r2SCAN+D3(BJ) predicts that Cs₆OTe₂ (space group P3̄m1) (remark: doubtful) has a hole mass (harmonic mean over directions) of 1.618 m_e. r2SCAN-L predicts that ScAl₅N₆ (space group P31m) (remark: doubtful) has a hole mass (harmonic mean over directions) of 1.280 m_e. rev-vdW-DF2 predicts that AsSeBr (space group R3m) has a hole mass (harmonic mean over directions) of 0.659 m_e, a shear modulus (Hill average) of 14.18 GPa, a Young's modulus (Hill average) of 36.39 GPa, an elastic constant C11 of 74.61 GPa and an elastic constant C12 of 24.87 GPa. PBEsol gives Zr₂TiS₅Se (space group Cm) a hole mass (harmonic mean over directions) of 0.390 m_e.